barium uranium oxide (Ba$_{4}$U$_{3}$O$_{10}$) in C2, #5 by r2SCAN+U => number of electrons in occupied 5p states per Ba atom 5.9, centre of gravity of the occupied Ba 5p states with respect to the top of the valence band -14.40 eV, number of electrons in occupied 6d states per U atom 1.5, centre of gravity of the occupied U 6d states with respect to the top of the valence band -5.53 eV, number of electrons in occupied 5f states per U atom 2.8, centre of gravity of the occupied U 5f states with respect to the top of the valence band -1.73 eV
intermetallic Cs$_{2}$HgPb in Cmcm, #63 by DFT (r2SCAN) => computed band gap 0.59 eV
intermetallic Ca$_{2}$LaAl in P4mm, #99 by DFT (r2SCAN) => real relative permittivity (n² − k²) at 633 nm -9.5, imaginary part of the dielectric function at 633 nm 12
intermetallic SrAuIn in P$\bar{6}$m2, #187 by DFT (r2SCAN) => imaginary part of the dielectric constant due to interband transitions at 3 eV 2.9, imaginary part of the dielectric constant due to interband transitions at 5 eV 5.5